Computed values

Formula  System  Method  Remark  ²⁹Si isotropic hf coupling (Axx + Ayy + Azz)/3 [MHz]  b(²⁹Si) (A∥ = a + 2b) [MHz]
4H-carborundum  P-O pair (P_C–O_i), 4H polytype, charge 0, spin 1/2, on the quasi-cubic site of C, about C1 symmetry, nucleus: Si with 1 O at 1.62 Å and 3 C at 1.85 to 1.89 Å, with the most spin  r²SCAN on HSE06 geometries  this charge is never the stable one; probably depends on the cell's size; sensitive to the k-mesh; the isotropic part lacks core polarization  -123  -17.6
c-elemental silicon  N-Se pair (N_Si–Se_Si), charge 0, spin 1/2, about C3v symmetry, nucleus: Si with 3 Si at 2.33 to 2.35 Å and 1 Se at 2.42 Å, with the most spin, mean of 3 alike  PBEsol on HSE06 geometries  the cell is far too small for this state; sensitive to the k-mesh; the isotropic part lacks core polarization  -9.01  -4.95